Computed values

revTPSS predicts that WMoSe₃Te in #156 (-4.5% uniaxial deformation along [11̄00], cell otherwise fixed) has a calculated band gap of 0.47 eV.
optB88-vdW predicts that Ta3NbS8 in Pmm2 (remark: doubtful) has a density of states within about 0.4 eV of the Fermi level of 0.629 states/eV per atom.
SevenNet-l3i5 (machine-learned potential) predicts that Bi₃AsO₇ in #2 ((001)-plane biaxial strain: +1%, cell clamped out of plane) has an energy relative to the unstrained cell of 1.555 meV/atom and a mean in-plane stress, positive in tension of 1.639 GPa.
SevenNet-0 (machine-learned potential) gives ordered W₀.₅Mo₀.₅Si₂ in #3 ((010)-plane biaxial strain: +1.6%) a volume of 13.8 Å³ per atom.